Computed values

| compound | symmetry | method | result |
|---|---|---|---|
| C₄H₂Ag₂O₄ | P2₁/c | r2SCAN+rVV10 | mean Bader effective charge QB of Ag 0.69 e; mean Bader effective charge QB of H 0.12 e; mean Bader effective charge QB of C 0.82 e; mean Bader effective charge QB of O -1.23 e |
| Fe₂Pt₉Au | P4/mmm | r²SCAN | mean Bader effective charge QB of Fe 1.06 e; mean Bader effective charge QB of Pt -0.24 e; mean Bader effective charge QB of Au 0.03 e |